Al(CH3)2Cl adsorbed on the N(CH3)2-precovered Al-terminated Al3Ti(110) surface (3.6 N(CH3)2/nm²), slab area 1.4 × 10⁻¹⁴ cm² per cell
functional: rev-vdW-DF2
remark: an adsorbed state may be short-lived
Al–C bond length in the adsorbate: 1.95 angstrom
Al–Cl bond length in the adsorbate: 2.14 angstrom